Compound; Symmetry; Theory; Volume [Å³ per atom]
Na2CeYSe4; No. 10; r2SCAN+rVV10; 26.3